At the r²SCAN+rVV10 level, the tetragonal Ag2CuSbTe4(1 1 6) surface (I-42m) (remark: perhaps lowered by a distortion) shows a specific surface energy of 0.43 J m-2.
According to r²SCAN+rVV10, the monoclinic NaTlS3(1 1 0) surface (Cm) has a specific surface energy of 0.29 J m-2.
According to r2SCAN, the tetragonal Hf2Ge(3 3 2) surface (I4/mcm) has a specific surface energy of 2.13 J m-2.
At the r²SCAN+rVV10 level, the orthorhombic Ca5Sn2As6(0 1 0) surface (Pbam) shows a specific surface energy of 0.80 J m-2.
At the r²SCAN+rVV10 level, the tetragonal Pd8Ge(3 0 1) surface (I4/mmm) shows a specific surface energy of 1.72 J m-2.
According to r²SCAN+rVV10, the triclinic As16S17(1 0 0) surface (P1) has a specific surface energy of 0.15 J m-2.
At the r2SCAN level, the B2 GdRh(2 1 1) surface shows a specific surface energy of 1.29 J m-2.
At the r²SCAN+rVV10 level, the tetragonal CuIn3P2S2(0 0 1) surface (P-4m2) (remark: may be polar) shows a specific surface energy of 1.09 J m-2.
At the r2SCAN level, the tetragonal Sc3ZrCu2(1 0 2) surface (P4/mmm) shows a specific surface energy of 1.55 J m-2.
According to r2SCAN, the orthorhombic YFe2Al10(0 1 0) surface (Cmcm) has a specific surface energy of 1.36 J m-2.
At the r²SCAN+U level, the rhombohedral copper(III) oxide(01-12) surface (R-3c) shows a specific surface energy of 1.09 J m-2.
At the r2SCAN level, the orthorhombic Sc3MgC4(1 1 0) surface (Immm) shows a specific surface energy of 1.52 J m-2.
At the r2SCAN level, the (110) surface of Nb3B2 (P4/mbm) shows a specific surface energy of 3.46 J m-2.
At the r2SCAN level, the Nb2CP MAX phase(10-12) surface shows a specific surface energy of 2.17 J m-2.
At the r2SCAN level, the triclinic Nd2Mo4O15(1 0 0) surface (P-1) (remark: perhaps lowered by a distortion) shows a specific surface energy of 0.44 J m-2.
According to r²SCAN+rVV10, the (011) surface of Ga2GeO5 (P-1) has a specific surface energy of 1.35 J m-2.
According to r2SCAN, the (001) surface of SrWN3 (P1) has a specific surface energy of 0.80 J m-2.
At the r2SCAN level, the cubic TlAs(3 3 1) surface (F-43m) shows a specific surface energy of 0.37 J m-2.
According to r2SCAN, the hexagonal Tb2PbN(10-12) surface (P6_3/mmc) has a specific surface energy of 1.17 J m-2.
At the r2SCAN level, the tetragonal PrZnGa3(1 0 0) surface (I-4m2) shows a specific surface energy of 0.93 J m-2.
At the r²SCAN+rVV10 level, the tetragonal La4Cu2O(1 1 4) surface (I4/mmm) shows a specific surface energy of 1.05 J m-2.
According to r2SCAN, the trigonal CaZn2As2(0001) surface (P-3m1) has a specific surface energy of 0.51 J m-2.
According to r2SCAN, the (20-21) surface of Ti3GaC2 (P63/mmc) has a specific surface energy of 2.23 J m-2.
According to r2SCAN, the (110) surface of Zn4TeS3 (P-43m) has a specific surface energy of 0.39 J m-2.
At the r2SCAN level, the hexagonal Ca4Au5Ge3(11-21) surface (P-6m2) shows a specific surface energy of 0.83 J m-2.
At the r2SCAN level, the monoclinic Li6In3Sn(1 0 0) surface (P2_1/m) shows a specific surface energy of 0.55 J m-2.
According to r2SCAN, the orthorhombic Lu2MgS4(1 0 1) surface (Pnma) has a specific surface energy of 0.81 J m-2.
According to r2SCAN, the tetragonal Ba5GeBr4(0 0 1) surface (I4/m) has a specific surface energy of 0.29 J m-2.
At the r2SCAN level, the (221) surface of HfTi2Sn (Cmcm) shows a specific surface energy of 1.67 J m-2.
According to r2SCAN, the orthorhombic Hf2NbAl(2 2 1) surface (Cmcm) has a specific surface energy of 2.00 J m-2.
At the r2SCAN level, the monoclinic SnGe2O6(1 0 0) surface (C2/c) shows a specific surface energy of 0.86 J m-2.
At the r2SCAN level, the tetragonal PbZrO4(2 1 3) surface (I4_1/a) shows a specific surface energy of 1.12 J m-2.